DFT results

According to r2SCAN+rVV10, a surface Hf atom (bonded to 6 O, and to Cl of the adsorbate; 1.6 Å below the adsorbate-free surface's top heavy atom; one of 2 alike) beside reacted SOCl2 (split into ClOS (on Hf and O) and Cl (on Hf)) on hydroxylated monoclinic HfO2(-111), with 2.3 terminal OH and 2.3 bridging OH per nm² (coverage 0.76 per nm²) (remark: other products may be lower) has a shortest bond length Hf-O of 2.05 Å, a longest bond length Hf-O of 2.21 Å and a bond length Hf-Cl (to the adsorbate) of 2.72 Å.